Calculated properties

Ga2In3N2Sb3 [C2, No. 5] by PBEsol+D3(BJ) (remark: doubtful: it includes the strain energy of another functional's geometry) -> formation enthalpy -0.05 eV per atom
AlTi5Sb2 [I4/mcm, No. 140], (101) surface plane, 11.5 Å thick by r2SCAN -> mean nearest-neighbour distance 2.715 Å, distance between the top and bottom atomic planes of the slab 10.34 Å, shortest interatomic distance d_min 2.630 Å
CuFrO [Cmcm, No. 63], (100) surface plane, 9.1 Å thick by PBEsol -> computed smallest valence-to-conduction band gap at the same k-point 0.527 eV
Ti15TaN8 [Imm2, No. 44] by mBEEF -> average DOS within approximately ±0.4 eV of the Fermi level 0.471 states/eV per atom
GaCuAuSc [F-43m, No. 216], substitutional Ag impurity at the Cu site (Ag_Cu), 1/8 substitution by vdW-DF2 -> average DOS within approximately ±0.4 eV of the Fermi level 0.449 states/eV per atom
HfTi2Si2 [P4/mbm], (100) surface, 3.4 Å film by r2SCAN+SOC -> average DOS within approximately ±0.2 eV of the Fermi level 1.323 states/eV per atom
luzonite Cu3AsS4, substitutional Au impurity at the As site (Au_As), 1/4 substitution by r2SCAN -> a-axis lattice constant 5.270 Å, c-axis lattice parameter 10.50 Å, average nearest-neighbor distance at the 4-coordinate dopant site 2.389 Å, relative change in volume per atom 0.616 %
ilmenite-type zinc metasilicate, substitutional Fe impurity at the Si site (Fe_Si), 1/8 substitution by PBEsol -> computed HOMO-LUMO gap 0.171 eV
Ni3Mo [P63/mmc, No. 194] by SevenNet-l3i5 (machine-learned potential) -> formation enthalpy -0.09 eV per atom
PtTa8 [Fmmm, No. 69] by PET-MAD-S 1.6 (machine-learned potential) -> formation enthalpy -0.14 eV per atom
CdPb2SeTe2 [P3m1, No. 156] by r2SCAN (remark: doubtful) -> electron band mass 0.21 m_0
CdSr2O3 [Immm, No. 71], (100) surface plane, 10.6 Å thick by HSE06 -> E_surf 1.22 J m⁻²